Simulation summary

WC predicts that MgHgGeSe4 [C2] (remark: doubtful: it includes the strain energy of another functional's geometry) has an excess enthalpy over a mechanical mixture of I-4 Hg2GeSe4 and I-4 Mg2GeSe4 of -1.342 meV/atom.